Computed values

orthorhombic Mg3S2Se [Immm] by HSE12s → calculated minimum direct energy gap 3.203 eV
rhombohedral KOsF6(11-20) [R-3], 11.3 Å thick by DFT (PBEsol) → electron affinity (EA) 6.1 eV